Task: estimate the DFT (r2SCAN) result for TiVO4 in Pca21.
Answer: mass density 4.99 g/cm^3, formation energy ΔEcp relative to the most competing phases 114 meV per atom, E_coh 6.32 eV atom⁻¹ and DOS at the Fermi level 0.03 per eV per atom